(101) face of α-cristobalite (SiO2) bearing 4.9 single silanols (≡Si–OH) per square nanometre, reaction O-Zr(C5H5)(OH)2* + H2O → O-Zr(OH)3* + CpH (co-reactant's ligand exchange; following O-H* + ZrCp(NMe2)3 → O-Zr(C5H5)(NMe2)2* + HNMe2 and then O-Zr(C5H5)(NMe2)2* + H2O → O-Zr(C5H5)(NMe2)(OH)* + HNMe2 and then O-Zr(C5H5)(NMe2)(OH)* + H2O → O-Zr(C5H5)(OH)2* + HNMe2; the grafted Zr is bonded to one O of the surface), 1.63 nm² cell | HSE06-D3(BJ)//r2SCAN+rVV10 (remark: r2SCAN+rVV10 missed its lab check on barriers; a higher saddle may lie on the way; a lower path may exist) | reaction barrier with respect to the adsorbed initial state: 1.19 eV | transition-state energy relative to the separated reactants: 0.49 eV | activation barrier for the reverse reaction, starting from the adsorbed products: 0.60 eV | overall activation energy (maximum energy increase from any state to any later state, including desorption): 1.19 eV